BaB2GeO6 in R-3, +0.75% uniaxial strain along [0001] by r2SCAN => frequency of the lowest Γ-point optical mode (negative values denote imaginary frequencies) 103.7 1/cm, average ε$_∞$ 3.092, directionally averaged long-wavelength refractive index 1.758, birefringence Δn (n$_e$ − n$_o$) -0.088